Computed values

## Na10Se4S [I4/m]
r2SCAN+rVV10 results
mean Bader effective charge Q_B of Na: 0.83 e
mean Bader effective charge Q_B of Se: -1.65 e
mean Bader effective charge Q_B of S: -1.67 e

## Pd6Au5Ga [Immm]
r2SCAN meta-GGA results
mean Bader effective charge Q_B of Pd: -0.02 e
mean Bader effective charge Q_B of Au: -0.13 e
mean Bader effective charge Q_B of Ga: 0.74 e

## Ag2SrTeSe4 [Imma]
r2SCAN+rVV10 results
mean Bader effective charge Q_B of Ag: 0.40 e
mean Bader effective charge Q_B of Sr: 1.47 e
mean Bader effective charge Q_B of Te: 0.72 e
mean Bader effective charge Q_B of Se: -0.74 e

## GaNa2Rb3F9 [P-3m1]
r2SCAN meta-GGA results
mean Bader effective charge Q_B of Rb: 0.91 e
mean Bader effective charge Q_B of Na: 0.90 e
mean Bader effective charge Q_B of Ga: 2.19 e
mean Bader effective charge Q_B of F: -0.75 e

## ZnCu5 [Amm2]
r2SCAN meta-GGA results
mean Bader effective charge Q_B of Cu: -0.04 e
mean Bader effective charge Q_B of Zn: 0.19 e

## AgGdO2 [P63/mmc]
r2SCAN meta-GGA results
mean Bader effective charge Q_B of Ag: 0.47 e
mean Bader effective charge Q_B of Gd: 2.14 e
mean Bader effective charge Q_B of O: -1.31 e

## SnGe4Se5 [C2/m]
r2SCAN meta-GGA results
mean Bader effective charge Q_B of Sn: 0.94 e
mean Bader effective charge Q_B of Ge: 0.72 e
mean Bader effective charge Q_B of Se: -0.76 e

## Fe12Sm2P7 [P-6]
r2SCAN meta-GGA results
mean Bader effective charge Q_B of Sm: 1.49 e
mean Bader effective charge Q_B of Fe: 0.38 e
mean Bader effective charge Q_B of P: -1.08 e

## In10Ag2Ba [Fmmm]
r2SCAN meta-GGA results
mean Bader effective charge Q_B of Ba: 1.25 e
mean Bader effective charge Q_B of Ag: -0.35 e
mean Bader effective charge Q_B of In: -0.05 e

## BiRbClF3 [C2/m]
r2SCAN meta-GGA results
mean Bader effective charge Q_B of Rb: 0.92 e
mean Bader effective charge Q_B of Bi: 2.13 e
mean Bader effective charge Q_B of Cl: -0.74 e
mean Bader effective charge Q_B of F: -0.77 e

## RuFeYGe2 [I-4m2]
r2SCAN meta-GGA results
mean Bader effective charge Q_B of Y: 1.71 e
mean Bader effective charge Q_B of Fe: 0.31 e
mean Bader effective charge Q_B of Ru: -0.69 e
mean Bader effective charge Q_B of Ge: -0.66 e

## Sc6Se2S3 [C2/m]
r2SCAN meta-GGA results
mean Bader effective charge Q_B of Sc: 1.43 e
mean Bader effective charge Q_B of Se: -1.60 e
mean Bader effective charge Q_B of S: -1.79 e

## NpPbLi2Cl8 [P-1]
r2SCAN+U results
mean Bader effective charge Q_B of Li: 0.90 e
mean Bader effective charge Q_B of Pb: 1.37 e
mean Bader effective charge Q_B of Np: 2.36 e
mean Bader effective charge Q_B of Cl: -0.69 e

## Ca2RhIrN2 [Pmmm]
r2SCAN meta-GGA results
mean Bader effective charge Q_B of Ca: 1.47 e
mean Bader effective charge Q_B of Rh: -0.10 e
mean Bader effective charge Q_B of Ir: -0.16 e
mean Bader effective charge Q_B of N: -1.34 e

## CuPd8As2 [Cm]
r2SCAN meta-GGA results
mean Bader effective charge Q_B of Pd: -0.09 e
mean Bader effective charge Q_B of Cu: 0.26 e
mean Bader effective charge Q_B of As: 0.24 e

## Fe4Ni3 [P6/mmm]
r2SCAN meta-GGA results
mean Bader effective charge Q_B of Fe: 0.28 e
mean Bader effective charge Q_B of Ni: -0.37 e

## C12H8N2NaO8P [P-1]
r2SCAN+rVV10 results
mean Bader effective charge Q_B of Na: 0.90 e
mean Bader effective charge Q_B of C: 0.14 e
mean Bader effective charge Q_B of P: 3.82 e
mean Bader effective charge Q_B of O: -0.99 e
mean Bader effective charge Q_B of N: 0.32 e
mean Bader effective charge Q_B of H: 0.12 e

## In3PdSr2 [Cm]
r2SCAN meta-GGA results
mean Bader effective charge Q_B of Sr: 1.35 e
mean Bader effective charge Q_B of Pd: -1.13 e
mean Bader effective charge Q_B of In: -0.52 e

## CrCu4Li3O8 [C2/m]
r2SCAN+U results
mean Bader effective charge Q_B of Li: 0.91 e
mean Bader effective charge Q_B of Cu: 1.20 e
mean Bader effective charge Q_B of Cr: 2.01 e
mean Bader effective charge Q_B of O: -1.19 e

## Nd2MgPtO6 [P21/c]
r2SCAN meta-GGA results
mean Bader effective charge Q_B of Nd: 2.21 e
mean Bader effective charge Q_B of Mg: 1.76 e
mean Bader effective charge Q_B of Pt: 1.54 e
mean Bader effective charge Q_B of O: -1.29 e

## SnGa2Pd5 [I4/mcm]
r2SCAN meta-GGA results
mean Bader effective charge Q_B of Pd: -0.38 e
mean Bader effective charge Q_B of Ga: 0.60 e
mean Bader effective charge Q_B of Sn: 0.70 e

## In3Tl2KCl6 [C2/m]
r2SCAN+rVV10 results
mean Bader effective charge Q_B of K: 0.85 e
mean Bader effective charge Q_B of Tl: 0.72 e
mean Bader effective charge Q_B of In: 0.78 e
mean Bader effective charge Q_B of Cl: -0.77 e

## NbTa2Se4S2 [P3m1]
r2SCAN+rVV10 results
mean Bader effective charge Q_B of Ta: 1.63 e
mean Bader effective charge Q_B of Nb: 1.75 e
mean Bader effective charge Q_B of Se: -0.81 e
mean Bader effective charge Q_B of S: -0.90 e

## Tl2EuNa [Fm-3m]
r2SCAN meta-GGA results
mean Bader effective charge Q_B of Na: 0.78 e
mean Bader effective charge Q_B of Eu: 1.17 e
mean Bader effective charge Q_B of Tl: -0.97 e